First-principles data

VW2Si3C6 [P3m1, No. 156] was studied in SCAN, where its density of states within about 0.4 eV of the Fermi energy equals 0.383 states/eV per atom.

CrP [P63/mmc] was studied in r2SCAN+rVV10, where its density of states within about 0.4 eV of the Fermi energy equals 0.535 states/eV per atom.

Within MN12-L, YNi2B2C [I4/mmm, No. 139] is found to have a density of states within about 0.4 eV of the Fermi energy of 0.420 states/eV per atom.

Sr3Pb3N2Bi2 [P-6m2, No. 187] (1/1 superlattice) was studied in DFT (r2SCAN), where its density of states within about 0.4 eV of the Fermi energy equals 0.160 states/eV per atom.

ZrNbC [P-3m1, No. 164] (4/4 superlattice) was studied in DFT (r2SCAN), where its density of states within about 0.4 eV of the Fermi energy equals 0.648 states/eV per atom.

Hf2Ru2SiGe [P-6m2] (2 + 2 superlattice) was studied in MS-B86bl, where its density of states within about 0.4 eV of the Fermi energy equals 0.637 states/eV per atom.

PtGaSi [P4/nmm, No. 129] was studied in hybrid DFT (HSE06), where its density of states within about 0.4 eV of the Fermi energy equals 0.288 states/eV per atom.

Within r2SCAN-L, TiNi2SiGe [I4mm, No. 107] (1/1 superlattice) is found to have a density of states within about 0.4 eV of the Fermi energy of 0.727 states/eV per atom.

Within DFT (PBEsol), ordered YSn0.5Ge0.5 [Amm2, No. 38] (3/3 superlattice) is found to have a density of states within about 0.4 eV of the Fermi energy of 0.535 states/eV per atom.

WPt2Co [Ama2, No. 40] was studied in optPBE-vdW, where its density of states within about 0.4 eV of the Fermi energy equals 0.831 states/eV per atom, its spin polarisation of the electronic states near the Fermi level equals -16.96 % and its max. atomic spin moment ms equals 0.785 μ_B.

MgHfZrIn [Pmma] (1 + 1 superlattice) was studied in HISS, where its density of states within about 0.4 eV of the Fermi energy equals 0.637 states/eV per atom.

Gd2Ir3Rh3C2 [R-3m, No. 166] (1/1 superlattice) was studied in MS-B86bl, where its density of states within about 0.4 eV of the Fermi energy equals 0.429 states/eV per atom, its spin polarisation of the electronic states near the Fermi level equals 0.80 % and its max. atomic spin moment ms equals 6.849 μ_B.